{"formula": "an isolated pair of neutral Na and W atoms", "case": "lowest electronic state found, head-on collision, by centre-of-mass energy", "xc": "scalar-relativistic MP2", "remark": "not checked against measurements", "distance of closest approach at 300 eV [angstrom]": 0.739, "distance of closest approach at 1000 eV [angstrom]": 0.526, "distance of closest approach at 3000 eV [angstrom]": 0.3619}
{"formula": "isolated system of one neutral copper atom and one neutral arsenic atom", "case": "lowest state identified, atoms colliding head-on, vs. initial relative kinetic energy", "xc": "scalar-relativistic r²SCAN", "remark": "not checked against measurements", "distance of closest approach at 1000 eV [angstrom]": 0.568, "distance of closest approach at 3000 eV [angstrom]": 0.3961}
{"formula": "an isolated pair of neutral Ge and Rb atoms", "case": "lowest electronic state found, head-on collision, by centre-of-mass energy", "xc": "scalar-relativistic CCSD(T)", "remark": "not checked against measurements", "distance of closest approach at 1 eV [angstrom]": 2.293, "distance of closest approach at 3 eV [angstrom]": 2.066, "distance of closest approach at 10 eV [angstrom]": 1.720, "distance of closest approach at 30 eV [angstrom]": 1.414, "distance of closest approach at 100 eV [angstrom]": 1.095, "distance of closest approach at 300 eV [angstrom]": 0.833}
{"formula": "isolated system of one neutral cobalt atom and one neutral tellurium atom", "case": "lowest state identified, atoms colliding head-on, vs. initial relative kinetic energy", "xc": "scalar-relativistic ωB97M-V", "remark": "not checked against measurements", "distance of closest approach at 1000 eV [angstrom]": 0.622, "distance of closest approach at 3000 eV [angstrom]": 0.4479}
{"formula": "an isolated pair of neutral O and Ti atoms", "case": "lowest electronic state found, head-on collision, by centre-of-mass energy", "xc": "scalar-relativistic LDA", "remark": "not checked against measurements", "distance of closest approach at 1000 eV [angstrom]": 0.3608, "distance of closest approach at 3000 eV [angstrom]": 0.2228}
{"formula": "isolated system of one neutral scandium atom and one neutral rhodium atom", "case": "lowest state identified, atoms colliding head-on, vs. initial relative kinetic energy", "xc": "scalar-relativistic MP2", "remark": "not checked against measurements", "distance of closest approach at 100 eV [angstrom]": 1.003, "distance of closest approach at 300 eV [angstrom]": 0.799, "distance of closest approach at 1000 eV [angstrom]": 0.587, "distance of closest approach at 3000 eV [angstrom]": 0.4026}
{"formula": "isolated system of one neutral sodium atom and one neutral molybdenum atom", "case": "lowest state identified, atoms colliding head-on, vs. initial relative kinetic energy", "xc": "scalar-relativistic CCSD(T)", "remark": "not checked against measurements; less sure, as one determinant describes the pair poorly", "distance of closest approach at 1 eV [angstrom]": 2.095, "distance of closest approach at 3 eV [angstrom]": 1.870}
{"formula": "isolated system of one neutral potassium atom and one neutral lanthanum atom", "case": "lowest state identified, atoms colliding head-on, vs. initial relative kinetic energy", "xc": "scalar-relativistic MP2", "remark": "not checked against measurements", "distance of closest approach at 1 eV [angstrom]": 2.605, "distance of closest approach at 3 eV [angstrom]": 2.225, "distance of closest approach at 10 eV [angstrom]": 1.867, "distance of closest approach at 30 eV [angstrom]": 1.519, "distance of closest approach at 100 eV [angstrom]": 1.162, "distance of closest approach at 300 eV [angstrom]": 0.870}
{"formula": "isolated system of one neutral beryllium atom and one neutral osmium atom", "case": "lowest state identified, atoms colliding head-on, vs. initial relative kinetic energy", "xc": "scalar-relativistic LDA", "remark": "not checked against measurements", "distance of closest approach at 300 eV [angstrom]": 0.579, "distance of closest approach at 1000 eV [angstrom]": 0.3887, "distance of closest approach at 3000 eV [angstrom]": 0.2491}
{"formula": "isolated system of one neutral neon atom and one neutral germanium atom", "case": "lowest state identified, atoms colliding head-on, vs. initial relative kinetic energy", "xc": "scalar-relativistic r²SCAN", "remark": "not checked against measurements", "distance of closest approach at 1000 eV [angstrom]": 0.4295, "distance of closest approach at 3000 eV [angstrom]": 0.2818}
{"formula": "an isolated pair of neutral Ar and Sc atoms", "case": "lowest electronic state found, head-on collision, by centre-of-mass energy", "xc": "scalar-relativistic Hartree-Fock", "remark": "not checked against measurements", "distance of closest approach at 1 eV [angstrom]": 2.470, "distance of closest approach at 3 eV [angstrom]": 2.038, "distance of closest approach at 10 eV [angstrom]": 1.675, "distance of closest approach at 30 eV [angstrom]": 1.343, "distance of closest approach at 100 eV [angstrom]": 0.978, "distance of closest approach at 300 eV [angstrom]": 0.725}
{"formula": "an isolated pair of neutral Mg and Tc atoms", "case": "lowest electronic state found, head-on collision, by centre-of-mass energy", "xc": "scalar-relativistic LDA", "remark": "not checked against measurements", "distance of closest approach at 1000 eV [angstrom]": 0.502, "distance of closest approach at 3000 eV [angstrom]": 0.3316}
{"formula": "isolated system of one neutral argon atom and one neutral vanadium atom", "case": "lowest state identified, atoms colliding head-on, vs. initial relative kinetic energy", "xc": "scalar-relativistic CCSD(T)", "remark": "not checked against measurements", "distance of closest approach at 1 eV [angstrom]": 2.161, "distance of closest approach at 3 eV [angstrom]": 1.856, "distance of closest approach at 10 eV [angstrom]": 1.552, "distance of closest approach at 30 eV [angstrom]": 1.259, "distance of closest approach at 100 eV [angstrom]": 0.941, "distance of closest approach at 300 eV [angstrom]": 0.710}
{"formula": "isolated system of one neutral hydrogen atom and one neutral cadmium atom", "case": "lowest state identified, atoms colliding head-on, vs. initial relative kinetic energy", "xc": "scalar-relativistic MP2", "remark": "not checked against measurements", "distance of closest approach at 1 eV [angstrom]": 1.311, "distance of closest approach at 3 eV [angstrom]": 1.171, "distance of closest approach at 10 eV [angstrom]": 0.958, "distance of closest approach at 30 eV [angstrom]": 0.737, "distance of closest approach at 100 eV [angstrom]": 0.517, "distance of closest approach at 300 eV [angstrom]": 0.3503}
{"formula": "isolated system of one neutral lutetium atom and one neutral platinum atom", "case": "lowest state identified, atoms colliding head-on, vs. initial relative kinetic energy", "xc": "scalar-relativistic MP2", "remark": "not checked against measurements", "distance of closest approach at 300 eV [angstrom]": 0.983}
{"formula": "isolated system of one neutral gallium atom and one neutral palladium atom", "case": "lowest state identified, atoms colliding head-on, vs. initial relative kinetic energy", "xc": "scalar-relativistic r²SCAN", "remark": "not checked against measurements", "distance of closest approach at 1 eV [angstrom]": 1.741, "distance of closest approach at 3 eV [angstrom]": 1.671, "distance of closest approach at 10 eV [angstrom]": 1.525, "distance of closest approach at 30 eV [angstrom]": 1.335, "distance of closest approach at 100 eV [angstrom]": 1.094, "distance of closest approach at 300 eV [angstrom]": 0.856}
{"formula": "isolated system of one neutral indium atom and one neutral rhenium atom", "case": "lowest state identified, atoms colliding head-on, vs. initial relative kinetic energy", "xc": "scalar-relativistic PBE0", "remark": "not checked against measurements; lacks spin-orbit coupling, which matters here", "distance of closest approach at 1 eV [angstrom]": 2.136, "distance of closest approach at 3 eV [angstrom]": 1.998, "distance of closest approach at 10 eV [angstrom]": 1.782, "distance of closest approach at 30 eV [angstrom]": 1.535, "distance of closest approach at 100 eV [angstrom]": 1.239}
{"formula": "an isolated pair of neutral Co and La atoms", "case": "lowest electronic state found, head-on collision, by centre-of-mass energy", "xc": "scalar-relativistic MP2", "remark": "not checked against measurements; less sure, as one determinant describes the pair poorly; far from CCSD(T), as second order isn't enough", "distance of closest approach at 1 eV [angstrom]": 1.527, "distance of closest approach at 3 eV [angstrom]": 1.494, "distance of closest approach at 10 eV [angstrom]": 1.408, "distance of closest approach at 30 eV [angstrom]": 1.263}
{"formula": "isolated system of one neutral chromium atom and one neutral antimony atom", "case": "lowest state identified, atoms colliding head-on, vs. initial relative kinetic energy", "xc": "scalar-relativistic PBE0", "remark": "not checked against measurements", "distance of closest approach at 1000 eV [angstrom]": 0.612, "distance of closest approach at 3000 eV [angstrom]": 0.4328}
{"formula": "isolated system of one neutral cadmium atom and one neutral bismuth atom", "case": "lowest state identified, atoms colliding head-on, vs. initial relative kinetic energy", "xc": "scalar-relativistic ωB97M-V", "remark": "not checked against measurements; lacks spin-orbit coupling, which matters here", "distance of closest approach at 1 eV [angstrom]": 2.358, "distance of closest approach at 3 eV [angstrom]": 2.119, "distance of closest approach at 10 eV [angstrom]": 1.841, "distance of closest approach at 30 eV [angstrom]": 1.576, "distance of closest approach at 100 eV [angstrom]": 1.290}
{"formula": "isolated system of one neutral scandium atom and one neutral barium atom", "case": "lowest state identified, atoms colliding head-on, vs. initial relative kinetic energy", "xc": "scalar-relativistic MP2", "remark": "not checked against measurements; less sure, as one determinant describes the pair poorly", "distance of closest approach at 3 eV [angstrom]": 2.173}
{"formula": "isolated system of one neutral tin atom and one neutral gold atom", "case": "lowest state identified, atoms colliding head-on, vs. initial relative kinetic energy", "xc": "scalar-relativistic LDA", "remark": "not checked against measurements", "distance of closest approach at 1000 eV [angstrom]": 0.761, "distance of closest approach at 3000 eV [angstrom]": 0.560}
{"formula": "isolated neutral Tc–Tc diatomic system", "case": "lowest state identified, atoms colliding head-on, vs. initial relative kinetic energy", "xc": "scalar-relativistic MP2", "remark": "not checked against measurements; far from CCSD(T), as second order isn't enough", "distance of closest approach at 30 eV [angstrom]": 1.306}
{"formula": "an isolated pair of neutral In and Ir atoms", "case": "lowest electronic state found, head-on collision, by centre-of-mass energy", "xc": "scalar-relativistic Hartree-Fock", "remark": "not checked against measurements", "distance of closest approach at 300 eV [angstrom]": 0.998, "distance of closest approach at 1000 eV [angstrom]": 0.749, "distance of closest approach at 3000 eV [angstrom]": 0.552}